* a rearranged form of bare monoclinic ZrO2(001), after adsorbing 5.6 HCl per nm², 1.07 nm² cell: r²SCAN+rVV10 (remark: a rebuilt layer, which a real surface needn't reach; from a provisional projection) mean Cl-Zr ICOHP for added chlorine bonded to 2 Zr -2.34 eV, average covalent bond order ICOBI between Cl and Zr for newly added Cl bonded to 2 Zr 0.39